Computed values

Q: What does HSE06-D3(BJ)//r2SCAN+rVV10 give for a full inhibitor layer of aniline (bound by aniline + NH2* → C6H6N* + NH3) on aminated m-HfO₂(001) slab carrying bridge-bonded NH₂ (3.8 nm⁻²) and bridge-bonded OH (3.8 nm⁻²) (lateral cell area 1.06 nm², 3.8 molecules per square nanometre) (remark: r2SCAN+rVV10 missed its lab check on layers' densities and losses; the slab has a lower form)?
A: The mean reaction energy per molecule is -0.26 eV and the reaction energy of putting back the most weakly held molecule is -0.37 eV.

Task: estimate the HSE06-D3(BJ)//r2SCAN+rVV10 result for a full inhibitor layer of (3-aminopropyl)triethoxysilane (bound by APTES + H* → SiC7H18NO2* + C2H6O) on a-SiO₂ with an OH site density of 4.1 sites/nm² (lateral cell area 1.45 nm², 1.4 molecules per square nanometre) (remark: r2SCAN+rVV10 missed its lab check on layers' densities and losses; one patch of a glass that a learned potential made; the slab has a lower form).
Answer: mean reaction energy per molecule -1.44 eV and reaction energy of putting back the most weakly held molecule -1.40 eV

Q: What does rev-vdW-DF2//r2SCAN+rVV10 give for a full inhibitor layer of 1,2,4-triazole (bound by triazole + OH* → C2H2N3* + H2O) on a-Al₂O₃ with an OH site density of 7.2 sites/nm² (lateral cell area 1.11 nm², 2.7 molecules per square nanometre) (remark: r2SCAN+rVV10 missed its lab check on layers' densities and losses; another form might fill its gaps; one patch of a glass that a learned potential made; sensitive to the site; some protons have moved; the slab has a lower form)?
A: The mean reaction energy per molecule is -0.45 eV and the reaction energy of putting back the most weakly held molecule is -0.35 eV.

Q: What does rev-vdW-DF2//r2SCAN+rVV10 give for a full inhibitor layer of 1,2,4-triazole (bound by triazole → C2H2N3* + ½ H2) on bare Cu(111) surface (lateral cell area 1.48 nm², 5.4 molecules per square nanometre) (remark: r2SCAN+rVV10 missed its lab check on layers' densities and losses)?
A: The mean reaction energy per molecule is -0.63 eV and the reaction energy of putting back the most weakly held molecule is -0.12 eV.